Computed values

simple cubic polonium
functional: r2SCAN+rVV10
6p-projected electron count per Po site in the occupied bands: 4.0
DOS-weighted average of E − EF over occupied Po 6p states: -3.10 eV

K2LiSnCl5 (space group Cmc2_1, orthorhombic)
functional: r2SCAN+rVV10
3p-projected electron count per K site in the occupied bands: 6.0
barycentre of the filled part of the K 3p band referenced to the valence band edge Ev: -12.10 eV
5s-projected electron count per Sn site in the occupied bands: 1.9
barycentre of the filled part of the Sn 5s band referenced to the valence band edge Ev: -4.49 eV
5p-projected electron count per Sn site in the occupied bands: 1.4
3p-projected electron count per Cl site in the occupied bands: 5.6

NbCuIn2 (space group P4/mmm)
functional: DFT (r2SCAN)
4d-projected electron count per Nb site in the occupied bands: 4.7
DOS-weighted average of E − EF over occupied Nb 4d states: -2.16 eV
3d-projected electron count per Cu site in the occupied bands: 9.7
DOS-weighted average of E − EF over occupied Cu 3d states: -3.14 eV
5s-projected electron count per In site in the occupied bands: 1.0
DOS-weighted average of E − EF over occupied In 5s states: -6.66 eV

BaLu2S4 (space group Pnma, orthorhombic)
functional: DFT (r2SCAN)
5p-projected electron count per Ba site in the occupied bands: 6.0
barycentre of the filled part of the Ba 5p band referenced to the valence band edge Ev: -12.05 eV
5d-projected electron count per Lu site in the occupied bands: 1.8
4f-projected electron count per Lu site in the occupied bands: 14
barycentre of the filled part of the Lu 4f band referenced to the valence band edge Ev: -3.82 eV
3p-projected electron count per S site in the occupied bands: 4.9

Ti5TaRu4 (space group P4/mmm, tetragonal)
functional: DFT (r2SCAN)
3d-projected electron count per Ti site in the occupied bands: 2.8
DOS-weighted average of E − EF over occupied Ti 3d states: -2.37 eV
5d-projected electron count per Ta site in the occupied bands: 4.1
DOS-weighted average of E − EF over occupied Ta 5d states: -1.79 eV
4d-projected electron count per Ru site in the occupied bands: 7.4
DOS-weighted average of E − EF over occupied Ru 4d states: -2.93 eV

C8H10Br2N6O2Zn (space group P-1, triclinic)
functional: r2SCAN+rVV10
3d-projected electron count per Zn site in the occupied bands: 10
barycentre of the filled part of the Zn 3d band referenced to the valence band edge Ev: -5.14 eV
2p-projected electron count per C site in the occupied bands: 2.4
barycentre of the filled part of the C 2p band referenced to the valence band edge Ev: -5.77 eV
2p-projected electron count per O site in the occupied bands: 4.7
barycentre of the filled part of the O 2p band referenced to the valence band edge Ev: -3.01 eV

Y2ScGa (space group P4/mmm, tetragonal)
functional: DFT (r2SCAN)
4d-projected electron count per Y site in the occupied bands: 2.1
DOS-weighted average of E − EF over occupied Y 4d states: -1.35 eV
3d-projected electron count per Sc site in the occupied bands: 1.7
DOS-weighted average of E − EF over occupied Sc 3d states: -0.81 eV
4s-projected electron count per Ga site in the occupied bands: 1.2
DOS-weighted average of E − EF over occupied Ga 4s states: -6.25 eV

La4CoPt (space group C2/c, monoclinic)
functional: DFT (r2SCAN)
5d-projected electron count per La site in the occupied bands: 2.2
DOS-weighted average of E − EF over occupied La 5d states: -1.66 eV
4f-projected electron count per La site in the occupied bands: 0.2
DOS-weighted average of E − EF over occupied La 4f states: -1.70 eV
3d-projected electron count per Co site in the occupied bands: 7.9
DOS-weighted average of E − EF over occupied Co 3d states: -1.84 eV

Ho2CF2 (space group P-3m1)
functional: DFT (r2SCAN)
5d-projected electron count per Ho site in the occupied bands: 1.6
barycentre of the filled part of the Ho 5d band referenced to the valence band edge Ev: -3.12 eV
2p-projected electron count per C site in the occupied bands: 3.5
barycentre of the filled part of the C 2p band referenced to the valence band edge Ev: -0.74 eV
2p-projected electron count per F site in the occupied bands: 5.5
barycentre of the filled part of the F 2p band referenced to the valence band edge Ev: -6.83 eV

Ni2IrZn (space group Cmmm, orthorhombic)
functional: DFT (r2SCAN)
3d-projected electron count per Ni site in the occupied bands: 8.9
DOS-weighted average of E − EF over occupied Ni 3d states: -1.90 eV
5d-projected electron count per Ir site in the occupied bands: 8.1
DOS-weighted average of E − EF over occupied Ir 5d states: -3.45 eV
3d-projected electron count per Zn site in the occupied bands: 10
DOS-weighted average of E − EF over occupied Zn 3d states: -7.54 eV

Bi13O20 (space group I23, cubic)
functional: DFT (r2SCAN)
6s-projected electron count per Bi site in the occupied bands: 1.7
barycentre of the filled part of the Bi 6s band referenced to the valence band edge Ev: -8.85 eV
6p-projected electron count per Bi site in the occupied bands: 1.4
barycentre of the filled part of the Bi 6p band referenced to the valence band edge Ev: -4.06 eV
2p-projected electron count per O site in the occupied bands: 5.0
barycentre of the filled part of the O 2p band referenced to the valence band edge Ev: -3.04 eV

Y2Mg3Pd2 (space group C2/m, monoclinic)
functional: DFT (r2SCAN)
4d-projected electron count per Y site in the occupied bands: 2.2
DOS-weighted average of E − EF over occupied Y 4d states: -1.96 eV
4d-projected electron count per Pd site in the occupied bands: 9.4
DOS-weighted average of E − EF over occupied Pd 4d states: -3.46 eV

BaLaGa (space group P4/nmm, tetragonal)
functional: DFT (r2SCAN)
4s-projected electron count per Ga site in the occupied bands: 1.4
DOS-weighted average of E − EF over occupied Ga 4s states: -5.52 eV
4p-projected electron count per Ga site in the occupied bands: 2.7
DOS-weighted average of E − EF over occupied Ga 4p states: -0.94 eV

ScRuSn2 (space group I4/mmm, tetragonal)
functional: DFT (r2SCAN)
3d-projected electron count per Sc site in the occupied bands: 1.8
DOS-weighted average of E − EF over occupied Sc 3d states: -2.25 eV
4d-projected electron count per Ru site in the occupied bands: 7.6
DOS-weighted average of E − EF over occupied Ru 4d states: -2.22 eV
5s-projected electron count per Sn site in the occupied bands: 1.5
DOS-weighted average of E − EF over occupied Sn 5s states: -7.49 eV

Sb2OSe2 (space group C2/m, monoclinic)
functional: r2SCAN+rVV10
5s-projected electron count per Sb site in the occupied bands: 1.8
barycentre of the filled part of the Sb 5s band referenced to the valence band edge Ev: -7.60 eV
5p-projected electron count per Sb site in the occupied bands: 2.0
barycentre of the filled part of the Sb 5p band referenced to the valence band edge Ev: -3.30 eV
2p-projected electron count per O site in the occupied bands: 5.0
barycentre of the filled part of the O 2p band referenced to the valence band edge Ev: -3.93 eV

NaBiCoF6 (space group P-31c, trigonal)
functional: r2SCAN+U
2p-projected electron count per F site in the occupied bands: 5.7
barycentre of the filled part of the F 2p band referenced to the valence band edge Ev: -3.70 eV

Na4PuMo4O16 (space group I4_1/a, tetragonal)
functional: r2SCAN+U
2p-projected electron count per O site in the occupied bands: 4.8
barycentre of the filled part of the O 2p band referenced to the valence band edge Ev: -1.98 eV

Cs5Pb2S4 (space group C2/m)
functional: r2SCAN+rVV10
5p-projected electron count per Cs site in the occupied bands: 5.9
DOS-weighted average of E − EF over occupied Cs 5p states: -10.24 eV
6s-projected electron count per Pb site in the occupied bands: 1.8
DOS-weighted average of E − EF over occupied Pb 6s states: -8.62 eV
6p-projected electron count per Pb site in the occupied bands: 2.1
3p-projected electron count per S site in the occupied bands: 5.1

sodium zinc phosphate (NaZnPO4) (space group I-4, tetragonal)
functional: DFT (r2SCAN)
3d-projected electron count per Zn site in the occupied bands: 9.9
barycentre of the filled part of the Zn 3d band referenced to the valence band edge Ev: -3.70 eV
3p-projected electron count per P site in the occupied bands: 1.1
barycentre of the filled part of the P 3p band referenced to the valence band edge Ev: -4.83 eV
2p-projected electron count per O site in the occupied bands: 5.2
barycentre of the filled part of the O 2p band referenced to the valence band edge Ev: -2.61 eV

BaLaZn2Si2 (space group P-3m1)
functional: DFT (r2SCAN)
5p-projected electron count per Ba site in the occupied bands: 6.0
DOS-weighted average of E − EF over occupied Ba 5p states: -13.85 eV
5d-projected electron count per La site in the occupied bands: 2.3
DOS-weighted average of E − EF over occupied La 5d states: -2.28 eV
4f-projected electron count per La site in the occupied bands: 0.2
DOS-weighted average of E − EF over occupied La 4f states: -1.71 eV

PdF2-type nickel fluoride
functional: r2SCAN+U
3d-projected electron count per Ni site in the occupied bands: 8.1
barycentre of the filled part of the Ni 3d band referenced to the valence band edge Ev: -1.91 eV
2p-projected electron count per F site in the occupied bands: 5.7
barycentre of the filled part of the F 2p band referenced to the valence band edge Ev: -3.37 eV

Li2NiSi3 (space group P63/mmc)
functional: DFT (r2SCAN)
3d-projected electron count per Ni site in the occupied bands: 8.9
DOS-weighted average of E − EF over occupied Ni 3d states: -2.92 eV
3p-projected electron count per Si site in the occupied bands: 3.2
DOS-weighted average of E − EF over occupied Si 3p states: -4.36 eV

Sr2BiS4 (space group Pbam, orthorhombic)
functional: r2SCAN+rVV10
6s-projected electron count per Bi site in the occupied bands: 1.8
DOS-weighted average of E − EF over occupied Bi 6s states: -10.43 eV
6p-projected electron count per Bi site in the occupied bands: 2.2
3p-projected electron count per S site in the occupied bands: 5.0
DOS-weighted average of E − EF over occupied S 3p states: -1.89 eV

Nb2RhTe4 (space group C2/m)
functional: DFT (r2SCAN)
4d-projected electron count per Rh site in the occupied bands: 8.4
DOS-weighted average of E − EF over occupied Rh 4d states: -2.64 eV
4d-projected electron count per Nb site in the occupied bands: 4.4
DOS-weighted average of E − EF over occupied Nb 4d states: -2.35 eV
5s-projected electron count per Te site in the occupied bands: 1.7
DOS-weighted average of E − EF over occupied Te 5s states: -11.99 eV

Sr8Cr3N8 (space group C2/m, monoclinic)
functional: DFT (r2SCAN)
3d-projected electron count per Cr site in the occupied bands: 4.6
barycentre of the filled part of the Cr 3d band referenced to the valence band edge Ev: -3.43 eV
2p-projected electron count per N site in the occupied bands: 4.4
barycentre of the filled part of the N 2p band referenced to the valence band edge Ev: -3.84 eV

Rb3VO3S (space group P21/m)
functional: DFT (r2SCAN)
3p-projected electron count per S site in the occupied bands: 5.1
barycentre of the filled part of the S 3p band referenced to the valence band edge Ev: -0.70 eV

Ba2Pt5B4 (space group C2/m)
functional: DFT (r2SCAN)
5p-projected electron count per Ba site in the occupied bands: 6.0
DOS-weighted average of E − EF over occupied Ba 5p states: -13.38 eV
5d-projected electron count per Pt site in the occupied bands: 8.9
DOS-weighted average of E − EF over occupied Pt 5d states: -3.57 eV
2p-projected electron count per B site in the occupied bands: 2.7
DOS-weighted average of E − EF over occupied B 2p states: -4.74 eV

RbKVSe2S (space group C2/m)
functional: r2SCAN+rVV10
4p-projected electron count per Rb site in the occupied bands: 6.0
barycentre of the filled part of the Rb 4p band referenced to the valence band edge Ev: -11.10 eV
3p-projected electron count per K site in the occupied bands: 6.0
barycentre of the filled part of the K 3p band referenced to the valence band edge Ev: -13.91 eV
3d-projected electron count per V site in the occupied bands: 3.8
barycentre of the filled part of the V 3d band referenced to the valence band edge Ev: -2.43 eV

C6H4Cl3NO2S (space group P2_1/c, monoclinic)
functional: r2SCAN+rVV10
2p-projected electron count per N site in the occupied bands: 3.1
barycentre of the filled part of the N 2p band referenced to the valence band edge Ev: -4.71 eV
3p-projected electron count per S site in the occupied bands: 1.5
barycentre of the filled part of the S 3p band referenced to the valence band edge Ev: -6.85 eV
3p-projected electron count per Cl site in the occupied bands: 4.9
barycentre of the filled part of the Cl 3p band referenced to the valence band edge Ev: -2.71 eV

Fe4Ru8GaSi3 (space group R-3m, rhombohedral)
functional: DFT (r2SCAN)
3d-projected electron count per Fe site in the occupied bands: 6.4
DOS-weighted average of E − EF over occupied Fe 3d states: -3.64 eV
4d-projected electron count per Ru site in the occupied bands: 7.5
DOS-weighted average of E − EF over occupied Ru 4d states: -2.76 eV
4s-projected electron count per Ga site in the occupied bands: 1.1
DOS-weighted average of E − EF over occupied Ga 4s states: -7.51 eV

K2MnP2S7 (space group P-1, triclinic)
functional: r2SCAN+rVV10
3p-projected electron count per K site in the occupied bands: 6.0
barycentre of the filled part of the K 3p band referenced to the valence band edge Ev: -13.26 eV
3d-projected electron count per Mn site in the occupied bands: 5.3
barycentre of the filled part of the Mn 3d band referenced to the valence band edge Ev: -3.15 eV
3p-projected electron count per P site in the occupied bands: 2.9
3p-projected electron count per S site in the occupied bands: 4.7

CaLaFeCrO6 (space group Pc, monoclinic)
functional: r2SCAN+U
5d-projected electron count per La site in the occupied bands: 1.2
barycentre of the filled part of the La 5d band referenced to the valence band edge Ev: -3.22 eV
4f-projected electron count per La site in the occupied bands: 0.2
barycentre of the filled part of the La 4f band referenced to the valence band edge Ev: -2.18 eV
3d-projected electron count per Fe site in the occupied bands: 5.6
barycentre of the filled part of the Fe 3d band referenced to the valence band edge Ev: -5.82 eV